Simulation summary

B2GP-PLYP-D3(BJ)//ωB97X-D3(BJ) gives the gas-phase dissociative ionization e⁻ + CrO2HEt → Cr(O)HEt + O⁺ + 2 e⁻ (remark: not checked against measurements; the double hybrid and the other functionals disagree; spin-contaminated) a thermochemical threshold at 0 K of 20.39 eV.

r2SCAN-D4//ωB97X-D3(BJ) predicts that the gas-phase dissociative ionization e⁻ + HfCl3Br → HfCl2Br + Cl⁺ + 2 e⁻ (remark: not checked against measurements) has a thermochemical threshold at 0 K of 18.27 eV.

ωB97M-V//ωB97X-D3(BJ) predicts that the gas-phase dissociative ionization e⁻ + PtBr(CO)2 → PtBr(CO)⁺ + CO + 2 e⁻ (remark: not checked against measurements) has a thermochemical threshold at 0 K of 10.52 eV.

r2SCAN-D4//ωB97X-D3(BJ) predicts that the gas-phase dissociative electron attachment e⁻ + ZnMe(OCH2CF3) → ZnMe + OCH2CF3⁻ (remark: not checked against measurements) has a thermochemical threshold at 0 K of 1.46 eV.

CCSD(T)//ωB97X-D3(BJ) predicts that the gas-phase dissociative electron attachment e⁻ + GaMe2(iPr) → GaMe(iPr)⁻ + CH3 (remark: not checked against measurements) has a thermochemical threshold at 0 K of 2.11 eV.

PBE0-D3(BJ)//ωB97X-D3(BJ) gives the gas-phase DI process e⁻ + Re(OH)₄ → 2e⁻ + Re(OH)₃⁺ + OH (remark: not checked against measurements; a ground state's spin is unsure) a thermochemical threshold at 0 K of 10.68 eV.

CCSD(T)//ωB97X-D3(BJ) predicts that the reaction RuF(NH₂)(g) + e⁻ → RuF(g) + NH₂⁻(g) (remark: not checked against measurements) has a thermochemical threshold at 0 K of 2.78 eV.

r2SCAN-D4//ωB97X-D3(BJ) gives the H-loss channel forming RhO⁻ in DEA to gaseous Rh(O)H (remark: not checked against measurements) a thermochemical threshold at 0 K of 1.17 eV.

ωB97M-V//ωB97X-D3(BJ) gives the gas-phase electron-impact dissociative ionization Bi(SiH₃)₂ + e⁻ → SiH₃⁺ + Bi(SiH₃) + 2e⁻ (remark: not checked against measurements) a thermochemical threshold at 0 K of 10.01 eV.

PBE0-D3(BJ)//ωB97X-D3(BJ) predicts that the gas-phase ion-pair formation e⁻ + iPrOH → OiPr⁺ (rearranged) + H⁻ + e⁻ (parent molecule: isopropanol) (remark: not checked against measurements) has a thermochemical threshold at 0 K of 9.34 eV.

CCSD(T)//ωB97X-D3(BJ) predicts that the gas-phase ion-pair formation e⁻ + PH2(NH2) → PH(NH2)⁺ + H⁻ + e⁻ (remark: not checked against measurements) has a thermochemical threshold at 0 K of 9.80 eV.

ωB97M-V//ωB97X-D3(BJ) gives the gas-phase dissociative ionization e⁻ + HfCl3(OiPr) → HfCl2(OiPr)⁺ + Cl + 2 e⁻ (remark: not checked against measurements) a thermochemical threshold at 0 K of 12.28 eV.

ωB97M-V//ωB97X-D3(BJ) gives the gas-phase dissociative electron attachment e⁻ + YH(OEt)2 → YH(OEt)⁻ + OEt (remark: not checked against measurements; a structure keeps a stray imaginary mode) a thermochemical threshold at 0 K of 4.14 eV.

ωB97M-V//ωB97X-D3(BJ) predicts that the gas-phase ion-pair dissociation e⁻ + SbOCl → SbCl⁺ + O⁻ + e⁻ (remark: not checked against measurements) has a thermochemical threshold at 0 K of 11.22 eV.

PBE0-D3(BJ)//ωB97X-D3(BJ) gives the gas-phase dissociative electron attachment e⁻ + SiCl(NHMe) → Si(NHMe)⁻ + Cl (remark: not checked against measurements; a ground state's spin is unsure) a thermochemical threshold at 0 K of 4.32 eV.

PBE0-D3(BJ)//ωB97X-D3(BJ) gives the gas-phase dissociative electron attachment e⁻ + SnH3(NHMe) → SnH3⁻ + NHMe (remark: not checked against measurements) a thermochemical threshold at 0 K of 0.84 eV.